## fluorinated monoclinic HfO2(-111), with 18.3 F per nm², surface Hf atom (bonded to 4 F and 4 O; 2.2 Å below the adsorbate-free surface's top heavy atom) beside intact adsorbed WF6, coverage 0.76 per nm²
r2SCAN ΔSCF on r2SCAN+rVV10 geometries results
remark: its lab check passed, but had no case like this; the surface is metastable, as it has a lower form; a bond of the surface opens; less sure for a transition metal in a compound
Hf 4f7/2 relative binding energy (substrate line set to zero): 1.03 eV
initial-state contribution to the Hf 4f7/2 core-level shift relative to the substrate peak: 0.69 eV
final-state component of the Hf 4f7/2 CLS (referenced to the substrate line): 0.34 eV